DFT results

Within DFT-r2SCAN, In_Sn in hexagonal CaLaPt4Sn2 in P-6m2 (substitution level 1/8) is found to have a cell length a of 4.576 Å, a c lattice constant of 9.385 Å, an average distance from the dopant site to its 6 nearest neighbors of 2.764 Å and an atomic volume change ΔΩ/Ω0 of 0.015 %.